ordered Sr1.5Ca0.5Mg [P4/mmm] / PBEsol (remark: without LO-TO splitting) / highest optical phonon frequency at Γ 169 cm⁻¹
Au3Zn [Pm-3m] / LDA / second-order elastic constant C44 32.24 GPa / Hill-averaged Poisson ratio 0.438 / speed of sound (longitudinal, polycrystalline) 3.471 km/s / transverse wave speed c_T in a polycrystalline solid 1.152 km/s / Debye temperature Θ_D from the average sound velocity 155.1 K